crystal; system; method; remark; Si 2p3/2 core ionization energy (relative to the vacuum level of the surface with no adsorbate, calibrated using one experimental peak) [eV]; silicon 2p3/2 core-electron binding energy shift (ΔCEBE) from the same level in the substrate [eV]; Si 2p3/2 CLS in the initial-state approximation, relative to the substrate peak [eV]; final-state contribution to the Si 2p3/2 core-level shift relative to the substrate peak [eV]
fully H-covered Si(110) (one terminal H per top Si); "surface Si atom (bonded to 2 Si, and to 2 F of the adsorbate; 1.1 Å above the adsorbate-free surface's top heavy atom) beside reacted F2 (split into 2 × F (on Si)), adsorbate coverage of 0.80 per nm²"; r2SCAN ΔSCF on r2SCAN+rVV10 geometries; other products may be lower; 106.34; 2.45; 1.38; 1.07